## monoclinic hafnium oxide [P21/c], Ni substitutional on Hf, M_tot = 1 μ_B at q = +1, M_tot = 2 μ_B at q = 0
HISS results
remark: the same atoms are lower as another defect; the spin is unsure
ΔQ (+1/0): 2.24 amu^½ Å
largest single-atom relaxation between charge states +1 and 0: 0.25 Å